Simulation summary

Within LAK on r2SCAN geometries, a Zn atom (bonded to 4 O at 1.92 to 2.11 Å) in am-InGaZnO₄ (sample 1, generated by quenching, no defect introduced) (remark: such values missed their lab check; a learned potential made the glass) is found to have a zinc-67 quadrupolar coupling C_Q of 17.1 MHz.